Calculations on a freestanding NW (wire axis ∥ [110], D = 1.33 nm) of Au (gold) (Fm-3m, No. 225) (23 atoms per unit cell, T = 300 K, transport along the wire axis) with DFT (r2SCAN) (remark: not checked against measurements) yield a ballistic conductance of 16.9 G₀, a ballistic conductance per cross-sectional area of 0.944 ×10¹⁵ S/m², a ratio to the bulk's ballistic conductance per area of 1.05 and a ratio to the bulk's conductivity (at the same constant relaxation time) of 1.02.
Calculations on a freestanding NW (wire axis ∥ [001], D = 0.44 nm) of MoSi2 (molybdenum disilicide) (I4/mmm, No. 139) (wire stoichiometry Mo3Si6, 9 atoms in the 1D unit cell, temperature 300 K, axial current flow) with PBEsol on rescaled r2SCAN geometries (remark: not checked against measurements; partly reconstructed from the ideal cut) yield a ballistic conductance (Fermi level shifted by -0.2 eV) of 2.43 G₀, a ballistic conductance (Fermi level shifted by -0.1 eV) of 2.13 G₀, a ballistic conductance (Fermi level shifted by +0.1 eV) of 1.51 G₀ and a ballistic conductance (Fermi level shifted by +0.2 eV) of 1.45 G₀.
Calculations on a freestanding NW (wire axis ∥ [100], D = 1.35 nm) of CuAl2 (copper dialuminide) (I4/mcm, No. 140) (wire stoichiometry Al40Cu20, 60 atoms in the 1D unit cell, temperature 300 K, axial current flow) with PBEsol on rescaled r2SCAN geometries (remark: not checked against measurements; partly reconstructed from the ideal cut; the k-mesh may miscount a channel) yield a ballistic conductance (Fermi level shifted by -0.2 eV) of 8.47 G₀, a ballistic conductance (Fermi level shifted by -0.1 eV) of 7.59 G₀, a ballistic conductance (Fermi level shifted by +0.1 eV) of 9.19 G₀ and a ballistic conductance (Fermi level shifted by +0.2 eV) of 7.94 G₀.
With RPBE on rescaled PBEsol geometries, we obtain for a freestanding NW (wire axis ∥ [111], D = 0.44 nm) of Pt (platinum) (Fm-3m, No. 225) (7 atoms per unit cell, T = 300 K, transport along the wire axis) (remark: not checked against measurements) a ballistic conductance of 2.27 G₀, a ballistic conductance per cross-sectional area of 1.09 ×10¹⁵ S/m², a ratio to the bulk's ballistic conductance per area of 0.550, a ratio to the bulk's conductivity (at the same constant relaxation time) of 0.454 and a share of the ballistic conductance in the majority spin channel of 65 %.
Calculations on a freestanding NW (wire axis ∥ [110], D = 0.65 nm) of TaP (tantalum phosphide) (I41md, No. 109) (wire stoichiometry Ta5P5, 10 atoms in the 1D unit cell, temperature 300 K, axial current flow) with RPBE on rescaled r2SCAN geometries (remark: not checked against measurements; partly reconstructed from the ideal cut) yield a ballistic conductance of 3.52 G₀, a ballistic conductance per cross-sectional area of 0.803 ×10¹⁵ S/m², a ratio to the bulk's ballistic conductance per area of 15.0 and a ratio to the bulk's conductivity (at the same constant relaxation time) of 15.0.
With PBEsol on rescaled r2SCAN geometries, we obtain for a freestanding NW (wire axis ∥ [100], D = 0.87 nm) of PtAl (P213, No. 198) (wire stoichiometry Al10Pt10, 20 atoms in the 1D unit cell, temperature 300 K, axial current flow) (remark: not checked against measurements; very sensitive to the Fermi level) a ballistic conductance of 2.30 G₀, a ballistic conductance per cross-sectional area of 0.301 ×10¹⁵ S/m², a ratio to the bulk's ballistic conductance per area of 1.44 and a ratio to the bulk's conductivity (at the same constant relaxation time) of 0.795.
Calculations on a freestanding NW (wire axis ∥ [100], D = 1.74 nm) of CoAl (cobalt aluminide) (Pm-3m, No. 221) (wire stoichiometry Al30Co30, 60 atoms in the 1D unit cell, temperature 300 K, axial current flow) with DFT-PBEsol (remark: not checked against measurements; the k-mesh may miscount a channel) yield a ballistic conductance (Fermi level shifted by -0.2 eV) of 22.3 G₀, a ballistic conductance (Fermi level shifted by -0.1 eV) of 18.9 G₀, a ballistic conductance (Fermi level shifted by +0.1 eV) of 18.0 G₀ and a ballistic conductance (Fermi level shifted by +0.2 eV) of 18.3 G₀.
Calculations on a freestanding NW (wire axis ∥ [100], D = 1.47 nm) of RuAl (ruthenium aluminide) (Pm-3m, No. 221) (wire stoichiometry Al19Ru19, 38 atoms in the 1D unit cell, temperature 300 K, axial current flow) with PBEsol on rescaled r2SCAN geometries (remark: not checked against measurements; functionals differ widely on its moments; the k-mesh may miscount a channel) yield a ballistic conductance (Fermi level shifted by -0.2 eV) of 24.6 G₀, a ballistic conductance (Fermi level shifted by -0.1 eV) of 24.9 G₀, a ballistic conductance (Fermi level shifted by +0.1 eV) of 20.9 G₀ and a ballistic conductance (Fermi level shifted by +0.2 eV) of 21.8 G₀.
With RPBE on rescaled r2SCAN geometries, we obtain for a freestanding NW (wire axis ∥ [001], D = 0.44 nm) of PtSi (platinum silicide) (Pnma, No. 62) (wire stoichiometry Pt3Si3, 6 atoms in the 1D unit cell, temperature 300 K, axial current flow) (remark: not checked against measurements; partly reconstructed from the ideal cut) a ballistic conductance (Fermi level shifted by -0.2 eV) of 0.245 G₀, a ballistic conductance (Fermi level shifted by -0.1 eV) of 0.0060 G₀, a ballistic conductance (Fermi level shifted by +0.1 eV) of 0.0030 G₀ and a ballistic conductance (Fermi level shifted by +0.2 eV) of 0.126 G₀.
Calculations on a free-standing 0.61 nm diameter [10-10] nanowire of Ru (P63/mmc) (10 atoms per repeat, 300 K, current along the wire) with DFT (r2SCAN) (remark: not checked against measurements; magnetic here, unlike the bulk, perhaps spuriously; functionals differ widely on its moments) yield a ballistic conductance of 3.92 G₀, a ballistic conductance per cross-sectional area of 1.05 ×10¹⁵ S/m², a ratio to the bulk's ballistic conductance per area of 0.748, a ratio to the bulk's conductivity (at the same constant relaxation time) of 0.370 and a share of the ballistic conductance in the majority spin channel of 73 %.
Calculations on a freestanding NW (wire axis ∥ [10-10], D = 0.46 nm) of TaN (tantalum nitride) (P-6m2, No. 187) (wire stoichiometry Ta4N4, 8 atoms in the 1D unit cell, temperature 300 K, axial current flow) with DFT (r2SCAN) (remark: not checked against measurements; partly reconstructed from the ideal cut) yield a ballistic conductance (Fermi level shifted by -0.2 eV) of 0.0065 G₀, a ballistic conductance (Fermi level shifted by -0.1 eV) of 0.0001 G₀, a ballistic conductance (Fermi level shifted by +0.1 eV) of 0.0002 G₀ and a ballistic conductance (Fermi level shifted by +0.2 eV) of 0.0110 G₀.
Calculations on a freestanding NW (wire axis ∥ [110], D = 0.48 nm) of Cu (copper) (Fm-3m, No. 225) (4 atoms per unit cell, T = 300 K, transport along the wire axis) with RPBE on rescaled r2SCAN geometries (remark: not checked against measurements) yield a ballistic conductance (Fermi level shifted by -0.2 eV) of 2.98 G₀, a ballistic conductance (Fermi level shifted by -0.1 eV) of 3.00 G₀, a ballistic conductance (Fermi level shifted by +0.1 eV) of 3.00 G₀ and a ballistic conductance (Fermi level shifted by +0.2 eV) of 3.00 G₀.
With DFT (r2SCAN), we obtain for a freestanding NW (wire axis ∥ [010], D = 0.44 nm) of TiSi2 (titanium disilicide) (Fddd, No. 70) (a < b < c setting, 9 atoms per wire unit cell, composition Ti3Si6, T = 300 K, transport along the wire axis) (remark: not checked against measurements; partly reconstructed from the ideal cut; magnetic here, unlike the bulk, perhaps spuriously) a ballistic conductance (Fermi level shifted by -0.2 eV) of 0.0003 G₀, a ballistic conductance (Fermi level shifted by -0.1 eV) of 0.000 G₀, a ballistic conductance (Fermi level shifted by +0.1 eV) of 0.000 G₀ and a ballistic conductance (Fermi level shifted by +0.2 eV) of 0.0006 G₀.
Calculations on a free-standing 0.63 nm diameter [2-1-10] nanowire of Os (P63/mmc) (6 atoms per repeat, 300 K, current along the wire) with PBEsol + non-self-consistent spin-orbit coupling on rescaled r2SCAN geometries (remark: not checked against measurements) yield a ballistic conductance (Fermi level shifted by -0.2 eV) of 6.14 G₀, a ballistic conductance (Fermi level shifted by -0.1 eV) of 6.49 G₀, a ballistic conductance (Fermi level shifted by +0.1 eV) of 5.23 G₀ and a ballistic conductance (Fermi level shifted by +0.2 eV) of 5.02 G₀.
Calculations on a freestanding NW (wire axis ∥ [100], D = 1.06 nm) of Ta (tantalum) (Im-3m, No. 229) (16 atoms per unit cell, T = 300 K, transport along the wire axis) with PBEsol on rescaled r2SCAN geometries (remark: not checked against measurements; run without spin, though it may be magnetic) yield a ballistic conductance of 13.5 G₀, a ballistic conductance per cross-sectional area of 1.21 ×10¹⁵ S/m², a ratio to the bulk's ballistic conductance per area of 0.654 and a ratio to the bulk's conductivity (at the same constant relaxation time) of 0.455.
Calculations on a free-standing 1.01 nm diameter [100] nanowire of TaAs (I41md) (16 atoms per repeat, as Ta8As8, 300 K, current along the wire) with PBEsol + non-self-consistent spin-orbit coupling on rescaled r2SCAN geometries (remark: not checked against measurements; partly reconstructed from the ideal cut) yield a ballistic conductance of 2.96 G₀, a ballistic conductance per cross-sectional area of 0.287 ×10¹⁵ S/m², a ratio to the bulk's ballistic conductance per area of 8.71 and a ratio to the bulk's conductivity (at the same constant relaxation time) of 4.65.